Calculated properties

We ran DFT (r2SCAN) on Si7C5Ge2 (R3m) (at 4 GPa) and found that its electronic DOS in a window of about ±0.4 eV centered on the Fermi energy is 0.160 states/eV per atom.

When Nb6MoCo5 (Immm) is calculated with DFT (r2SCAN), the electronic DOS in a window of about ±0.4 eV centered on the Fermi energy is 0.545 states/eV per atom, the spin polarisation of the electronic states near the Fermi level is 38.96 % and the maximum spin magnetic moment on a single atom is 1.704 μ_B.